DFT results

HSE06 predicts that BaErCuS3 (space group Cmcm) (remark: 4f moments left out) has a total magnetic moment per atom of 0.00 μB per atom.

r2SCAN+rVV10 gives YRu2SiC (space group Cmcm) a D_calc of 7.41 g cm⁻³, a formation energy ΔE_cp relative to the most competing phases of -73 meV/atom, an E_coh of 6.75 eV per atom and a DOS at E_F of 0.44 per eV per atom.

r2SCAN+rVV10 gives Ca2(O2)F2 (space group C2/m) a heat of formation of -3.26 eV per atom.

G0W0 from r2SCAN, before the exciton predicts that γ-calcium orthosilicate has a calculated G0W0 band gap without excitonic effects of 7.23 eV.